Compound  Symmetry  Functional  Isotropic Migdal–Eliashberg critical temperature [K]
Zn3Al2  R-3m  isotropic Eliashberg theory in r²SCAN  0.4